Calculated properties

crystal, method, remark, result
SrTiO3 (100) with a La2Sn2O7 (100) overlayer, r2SCAN+rVV10, -, work of separation 1.90 J/m2; shortest distance across the interface 1.89 Å; interface dipole Δ -1.10 eV
C2/m SrBi2O4(100) on P63/mmc MoTe2(0001), r2SCAN+rVV10, -, work of separation 0.316 J/m2; shortest distance across the interface 3.74 Å; interface dipole Δ -0.320 eV
LaN (100) with a Na (100) overlayer, r2SCAN+rVV10, this method failed a lab check: work of separation, work of separation 0.463 J/m2
cubic CdS (110) with an IrO2 (101) overlayer, r2SCAN+rVV10, this method failed a lab check: work of separation, work of separation 1.01 J/m2